Computed values

Crystal	Symmetry	Case	Functional	Remark	Result
Sc2AsS	R-3m	interstitial S	r²SCAN	-	interstitial sulfur binding energy -1.77 eV; relaxation volume of one S interstitial 36.7 Å3; total magnetic moment of the cell with one extra S atom relative to the pristine cell 0.00 Bohr magnetons
Au2BaZn3	C2/m	S_i	r²SCAN	-	interstitial sulfur binding energy 1.16 eV; relaxation volume of one S interstitial 23.8 Å3; total magnetic moment of the cell with one extra S atom relative to the pristine cell 0.00 Bohr magnetons
C49 Si2Ti	-	S_i	r²SCAN	with the framework broken	interstitial sulfur binding energy -4.57 eV
BaZnBiAs	I4/mmm	interstitial S	r2SCAN+rVV10	-	interstitial sulfur binding energy 0.49 eV; relaxation volume of one S interstitial 23.3 Å3; total magnetic moment of the cell with one extra S atom relative to the pristine cell 0.00 Bohr magnetons